1. RbGeIO₆ (space group P312): r²SCAN+rVV10 density 4.56 g/cm³, energy relative to competing phases 28 meV per atom, crystal binding energy relative to isolated atoms 3.81 eV/atom
2. Ga₄Ru₃Ni (space group Pmmm): r²SCAN+rVV10 shear modulus G 104 GPa, Young's modulus (Y) 269 GPa
3. Pb₃Sr₉O₂(01-11) slab (space group P-3m1): r²SCAN (remark: perhaps lowered by a distortion) surface energy γ 0.62 J m⁻²
4. In₄NiCa (space group Cmcm): PBEsol formation energy from the elements -0.34 eV/atom